[HSE06] CaFeGe2O6 (C2/c, #15): calculated energy band gap = 1.98 eV
[r2SCAN] Ca2CuAu4Al3 (P-4m2): reflectance at 450 nm = 63 %, reflectance at 550 nm = 75 %, reflectance at 633 nm = 75 %, reflectance at 650 nm = 75 %
[r2SCAN] Ag4Au3In2 (P-1, #2): real part of the dielectric constant at a wavelength of 633 nm = -18, optical dielectric constant (imaginary part, 633 nm) = 14
[r2SCAN] Nd(SO4)(OH) (P2_1/c, #14): stiffness matrix element C44 = 35.7 GPa, stiffness matrix element C55 = 63.9 GPa, stiffness matrix element C66 = 35.9 GPa, stiffness matrix element C15 = -1.2 GPa, stiffness matrix element C25 = 7.3 GPa, stiffness matrix element C35 = -6.4 GPa
[r2SCAN] Cu4Au3In (Pmma, #51): avg. Im ε_inter for λ from 800 to 2500 nm = 34
[r2SCAN shifted to the HSE06 gap] CsAgCdF6 (Imma): long-wavelength refractive index = 1.64, high-frequency relative permittivity = 2.70, refractive index at 589 nm = 1.69, optical anisotropy Δn in the long-wavelength limit = 0.242, birefringence value (Δn) at λ = 589 nm = 0.288, photon energy hν at the 1 per micron onset of direct absorption = 2.88 eV
[r2SCAN+rVV10] PtTeCl2 (P21/m): average net Bader charge per Pt atom = -0.02 e, average net Bader charge per Te atom = 0.94 e, average net Bader charge per Cl atom = -0.46 e
[HSE06] CoHfF6 (R-3m, #166): largest sphere-integrated Co moment magnitude = 2.67 Bohr magnetons
[r2SCAN+U] SrNi3Pd4O12 (Im-3): reflectance at 450 nm = 41 %, reflectance at 550 nm = 35 %, reflectance at 633 nm = 39 %, reflectance at 650 nm = 39 %
[r2SCAN] Ti6O2N (P-31m, #162): ρλ along the worst axis = 16.5 ×10⁻¹⁶ Ω m²
[r2SCAN] Ca3P4 (Fdd2): effective mass of electrons = 0.63 m0
[r2SCAN] Pd6Ag5Bi (Cmmm): electron occupation of the 4d subshell per palladium atom = 9.5, centre of gravity of the occupied Pd 4d states with respect to the Fermi energy = -2.30 eV, electron occupation of the 4d subshell per silver atom = 9.8, centre of gravity of the occupied Ag 4d states with respect to the Fermi energy = -4.33 eV, electron occupation of the 6s subshell per bismuth atom = 1.7, centre of gravity of the occupied Bi 6s states with respect to the Fermi energy = -11.50 eV
[HSE06] FeTiIrO6 (P-31c, #163): calculated band gap in one spin channel = 2.58 eV
[r2SCAN+rVV10] C11H19N3O3 (P1): average net Bader charge per C atom = 0.54 e, average net Bader charge per H atom = 0.09 e, average net Bader charge per O atom = -1.27 e, average net Bader charge per N atom = -1.30 e
[r2SCAN+rVV10] C7H5CuN6S (P21/c): formation energy from the elements = 0.09 eV/atom
[r2SCAN] Sr6CuRu2O12 (C2/m, #12): atomic volume = 13.8 A^3/atom
[r2SCAN] Sc5ZrAu4 (P4/mmm, #123): mean Bader atomic volume of scandium = 11.8 Å³, mean Bader atomic volume of zirconium = 31.4 Å³, mean Bader atomic volume of gold = 28.1 Å³
[r2SCAN+rVV10 shifted to the HSE06 gap] RaPdCl5 (Immm, #71): refractive index along the a axis at 589 nm = 0.60, index of refraction along b at a wavelength of 589 nm = 2.28, refractive index for 589 nm light polarised parallel to the c-axis = 2.16
[r2SCAN] YSc2In (I-4m2, #119): plasma energy ħω_p = 2.05 eV, root mean square (RMS) electron velocity on the Fermi surface = 2.99 ×10⁵ m/s, product of resistivity and mean free path = 37.3 ×10⁻¹⁶ Ω m², ħω_p,min = 1.90 eV, maximum plasma frequency = 2.33 eV, ρλ product along the best axis = 29.9 ×10⁻¹⁶ Ω m²
[r2SCAN] NdRh2Ge2 (I4/mmm, #139): electron occupation of the 4p subshell per germanium atom = 2.8, centre of gravity of the occupied Ge 4p states with respect to the Fermi energy = -3.78 eV
[r2SCAN] SrZnV2O7 (P2_1/c, #14): stiffness matrix element C11 = 104 GPa, stiffness matrix element C12 = 47.9 GPa, stiffness matrix element C13 = 64.4 GPa, stiffness matrix element C22 = 177 GPa, stiffness matrix element C23 = 68.0 GPa, stiffness matrix element C33 = 147 GPa
[r2SCAN] TlCrO4F (C2/m, #12): effective mass of electrons = 1.80 m0
[r2SCAN] Y6Pd5Au (Immm): reflectance at 450 nm = 32 %, reflectance at 550 nm = 47 %, reflectance at 633 nm = 59 %, reflectance at 650 nm = 58 %
[r2SCAN] Sr5Cu2Zn (I4/mcm): G = 11.5 GPa, modulus of elasticity = 29.5 GPa, ν = 0.29, calculated density = 3.85 g/cm3, inverse volume compressibility = 23.0 GPa, universal anisotropy index A^U = 0.06